First-principles data

- ScZr [P-6m2], partner: sapphire(0001), face: (1 0 0): a learned potential, on a structure that it relaxed and DFT didn't work of adhesion to sapphire(0001) by a learned potential, on a structure that it relaxed and DFT didn't 2.03 J/m²